{"compound": "Bi₃IrO₇", "space_group": "P1̄", "system": "neutral Ir-site vacancy (VIr), site 1b at 0 0 0.5, Ir-rich", "method": "DFT (r2SCAN)", "unrelaxed formation energy [eV]": 9.44}
{"compound": "Y₆AgIn", "space_group": "I4/mmm", "method": "DFT (r2SCAN)", "Neel temperature [K]": 488, "mean field temperature [K]": 632, "Curie Weiss temperature [K]": 170, "slowest magnon speed [km/s]": 58}